Crystal & Space group & System & Theory & Remark & Q (V_Zr mechanism, equilibrium, Zr-rich, from the most stable site) [eV] & Equilibrium activation energy for diffusion by the Zr vacancy mechanism, relative to its most stable site (B-rich limit) [eV] \\
\hline
ZrB2 (zirconium diboride) & P6/mmm & solute Mn atoms, rich limits from the elemental reference phases or the onset of spontaneous vacancy formation, neglecting secondary compound phases & RPBE on r2SCAN geometries & the same calculation in r2SCAN missed its lab check; may not be converged with the cell's size; this route is in doubt & 9.82 & 6.83 \\